First-principles data

At the DFT-PBEsol level, V_C (q = 0) (site 1 of 2) in C2NTa6 (space group P312, No. 149) (27-site supercell, all Δμ = 0 relative to the elemental phases) shows a defect formation energy of 2.56 eV.